Computed values

stannite Cu2CdSnS4 (space group I-42m) | hybrid DFT (HSE06) | calculated bandgap 1.1 eV [experimental value: band gap 1.29 eV (stannite, direct)]
Sr4Cd3AgIn4 (space group Pm) | DFT (r2SCAN) | N(E) within ~0.4 eV of EF 0.385 states/eV per atom | Γ-point frequency of the computational cell's topmost phonon branch 149.5 1/cm | ΔE_mix vs. Imm2 SrAgIn and Imm2 SrCdIn -4.395 meV atom⁻¹
CaMnS2O8 (space group C2/m, monoclinic) | DFT (PBEsol) | Hill-averaged shear modulus GH 30.81 GPa | Young's modulus (Voigt–Reuss–Hill average) 78.19 GPa | highest spin moment of any atom 4.272 μB | ν (Hill average) 0.269 | polycrystalline longitudinal elastic wave velocity vl 5.618 km s⁻¹ | vt (polycrystal) 3.158 km s⁻¹
NaLi3S2 (space group P-4m2, tetragonal) | DD-r2SCANH | calculated Eg (direct) 5.498 eV
Pd7Cd (space group Fm-3m, cubic), uniaxial [110] strain of +2.4% | optB86b-vdW | N(E) within ~0.2 eV of EF 1.458 states/eV per atom
α-Ge3N4 | DFT (r2SCAN) | static dielectric constant ε0 9 [experimental value: Ge3N4 (phase not stated): static permittivity 6.5 (film)]
MoCu2Au2 (space group P-3m1, trigonal) | EAM (force field) | lowest ω_opt(Γ) (< 0 if imaginary) 38.86 1/cm
BaSr4Te5 (space group C2/m, monoclinic) | AM05 | hole effective mass (harmonic mean over directions) 0.340 m_0
BaMg2AuAg (space group Fmm2) | SCAN+rVV10 | cell volume per atom 25 Å³ per atom
HfTiAg (space group P4/nmm, tetragonal) | DFT (PBEsol) | bulk modulus B0 126 GPa
Cd2Be2S3Se (space group Amm2), at 5 GPa | DFT (r2SCAN) | cell volume per atom 19 Å³ per atom
alpha-cristobalite GeO2 (space group P41212, tetragonal) | HSE06+BSE | binding energy of the first direct exciton 0.847 eV | n(589 nm) with excitonic effects 1.774 [experimental value: GeO2 (quartz, P3121): refractive index 1.735]
WAlO4 (space group Cmmm) | DFT (PBEsol) | lowest ω_opt(Γ) (< 0 if imaginary) 150.1 1/cm
delta′-NbN, +1.5% [1-100] uniaxial strain, lateral dimensions fixed | WC+SOC | calculated bandgap 0.0 eV [experimental value: unstrained NbN (δ, cubic, Fm-3m): band gap 0 eV (a metal, no gap)]
RbK3Zn2As2H2 (space group Pm, monoclinic) | DFT (LDA) | cell volume per atom 24 Å³ per atom
MgScTi (space group P3m1, trigonal) | PET-MAD-S 1.6 (machine-learned potential) | ΔHf 0.1 eV/atom